DFT results

## AuGe₃La [Cmcm]
DFT-r2SCAN results
density of states at the Fermi energy: 0.37 per eV per atom